How well do first-principles methods describe SrPtSb (P-6m2)?

Lattice constant a
- calculated, GGA-PBEsol: 4.511 Å
- calculated, r²SCAN: 4.532 Å
- experiment: 4.504 Å (ordered AlB2 type)

Lattice constant c
- calculated, r²SCAN: 4.54 Å
- calculated, GGA-PBEsol: 4.444 Å
- experiment: 4.507 Å (ordered AlB2 type)